Computed values

When an H-occupied O vacancy in amorphous In-Zn oxide with In:Zn = 1:3 (averaged over sites) is calculated with r2SCAN (remark: a learned potential made the glass; not checked against measurements; leaves out levels buried in the valence band, so may be too shallow; some of its traps are shallow in r2SCAN, and may ionise in a larger cell), the filled Kohn-Sham defect level relative to the conduction band minimum (charge -1) is 0.06 eV.
When Li on Ti's site in tetragonal PbTiO3 [P4mm] is calculated with DD-RSH-CAM (remark: a charge may not be stable), the transition level above valence band (-1/-2) is 0.55 eV, the transition level below conduction band (-1/-2) is 3.31 eV, the transition level above valence band (-2/-3) is 0.76 eV and the transition level below conduction band (-2/-3) is 3.10 eV.
We ran r2SCAN on substitutional Zr on the Ta site in amorphous Ta50N32O18 (averaged over sites) (remark: not checked against measurements; a learned potential made the glass) and found that its substitution energy (against bulk Zr and bulk Ta) is -0.71 eV.
When a shorted capacitor of polar (Pca21) Hf0.5Zr0.5O2 (001) on Ti-ended TiN(111) and under RuAl(110) (8 cation planes thick, ordered alloy, rock-salt TiN and CsCl-type RuAl strained to fit the film, abrupt single-domain model, polarization counted from cubic fluorite, at the bottom electrode) is calculated with LDA on r²SCAN+rVV10 geometries (remark: the same calculation in r2SCAN+rVV10 missed its lab check; includes any change in the interface's bonding), the change in the electron barrier on polarization switching (pointing away from the electrode minus toward it) is 0.54 eV.
When the band of the bend of OH bonded to Sn (mixed with the bend of OH bonded to Si; one mode per cell) at the reacting site after the step Sn-O-H* + HfCl4 → Sn-O-HfCl3* + HCl (earlier: SnCl4 binds at O-H and loses Cl as HCl, then H2O replaces the grafted group's Cl with OH, releasing HCl (three times)) on SiO2(101) (α-cristobalite, 4.9 single silanols/nm²) (simulation cell of 1.6 nm²) is calculated with PBEsol (remark: not checked against measurements; the product may have lower forms), the infrared intensity (per cell, field normal to the surface) is 0.0 km/mol.
When the recoil ejection of F from the surface of initially bare Al(110), then modified (added F: 4.4 per nm²) (kick along the outward normal to the F atom, which has 1 F-Al bond to the surface and is outermost, 0.90 nm² cell at 0 K, one trajectory after a recoil of 8.506 eV) is calculated with r²SCAN molecular dynamics, the kinetic energy of the F along the normal (at 6.01 fs) is 6.80 eV, the kinetic energy of the F along the normal (at 13.02 fs) is 4.61 eV, the kinetic energy of the F along the normal (at 20.02 fs) is 3.16 eV, the kinetic energy of the F along the normal (at 30.24 fs) is 2.07 eV, the kinetic energy of the F along the normal (at 42.34 fs) is 1.53 eV and the kinetic energy of the F along the normal (at 55.81 fs) is 1.30 eV.
We ran rev-vdW-DF2 on the decomposition of SiHCl3* to SiCl3* + H* over silicon-terminated tetragonal MoSi2(112) with preadsorbed molybdenum (19.4 atoms/nm²) (A = 1.24 nm²) (remark: this method missed its lab check on clean surfaces' barriers; the path may rise further; only an estimate, as no saddle converged; further bonds break past the saddle) and found that its energy of the transition state relative to the gas-phase reactant is -0.89 eV.
When a single Mn adatom at a close-packed step of Ta(110) is calculated with transition-state theory on r²SCAN+rVV10 with PBEsol's prefactor (remark: this method missed its lab check on barriers; functionals disagree on its spin; the slab's magnetism may be an artefact), the rate per path of hopping on the terrace (25 °C) is 3.5e+07 s⁻¹, the rate per path of hopping on the terrace (100 °C) is 3.3e+08 s⁻¹, the rate per path of hopping on the terrace (250 °C) is 4.2e+09 s⁻¹ and the rate per path of hopping on the terrace (400 °C) is 1.8e+10 s⁻¹.
We ran r2SCAN on an O atom (bonded to 2 In, 1 Ga and 1 Zn; 3.22 Å from the defect) at an O vacancy holding one H (charge +1; as H on metal; the missing O was bonded to 1 In and 2 Ga; nearest metals Ga at 1.6 Å, In at 2.5 Å, Ga at 2.8 Å, Ga at 2.8 Å and In at 3.2 Å) in amorphous phase of In-Ga-Zn-O with 2:3:1 cation stoichiometry (remark: such values missed their lab check; a learned potential made the glass; includes a lasting rearrangement of the glass) and found that its quadrupole coupling C_Q of ¹⁷O is 3.64 MHz and its field-gradient asymmetry η is 0.61.
We ran r²SCAN+rVV10 with HSE06 band edges on the Ru interstitial in GaSb (optimal growth conditions for doping, Ru at -0.71 eV on a chemical-potential scale where the pure element is 0) (remark: an unsure finite-size correction; a lower state may be missing; the guest may have taken a host atom's site; not checked against measurements) and found that its formation energy with Fermi level at valence band top (charge +2) is 2.89 eV.
We ran r2SCAN on the Cl–Sc complex (Cl(C)–Sc(Si)) in 4H-CSi (lowest formation energy configuration for each q) (remark: not checked against measurements) and found that its lowest principal value of the elastic dipole (positive if it expands the crystal) (charge +2, Fermi level at the valence band top) is 6.9 eV, its middle principal value of the elastic dipole (positive if it expands the crystal) (charge +2, Fermi level at the valence band top) is 36.6 eV and its highest principal value of the elastic dipole (positive if it expands the crystal) (charge +2, Fermi level at the valence band top) is 36.6 eV.
When S in place of one Si atom in the top plane of the Si/Ti-terminated C54-TiSi2(131) surface (axes a < b < c) is calculated with RPBE on rescaled rev-vdW-DF2 geometries (remark: the same calculation in rev-vdW-DF2 missed its lab check on pure metals), the substitution energy (S taken from gaseous H2S minus H2, Si returned to solid Si) is -1.03 eV and the segregation energy (from the like site 4.6 Å deep, negative if this site is favored) is -1.33 eV.